Computed values

[SCAN+rVV10] tetragonal CaNbNO2 in P4mm, #99: calculated electronic band gap = 2.1 eV; vs experiment: CaNbNO2 (Pnma): optical gap 1.9 eV (powder, diffuse reflectance onset)
[WC] orthorhombic As2ZrO5 in Cmc21, #36: calculated electronic band gap = 2.4 eV
[HSE] Ca2HfZrO6 in C2/m: calculated electronic band gap = 4.7 eV
[HSE] NiAs-type SnCu in P63/mmc, #194, strained +1.5% in shear between [0001] and [11-20]: calculated electronic band gap = 0.0 eV